| formula | space group | system | method | calculated band gap Eg [eV] |
|---|---|---|---|---|
| BaSrGa₄O₈ | F-43m | - | DFT (LDA) | 1.53 |
| CsRb2TaTe4 | I-42m | - | r²SCANh | 2.14 |
| MgYCu₂ | Fm-3m | lattice parameters set to MgYAu₂ values | DFT-HSE06 | 0.00 |
| Ag₃Cu₅ | Cmmm | - | vdW-DF-cx | 0.00 |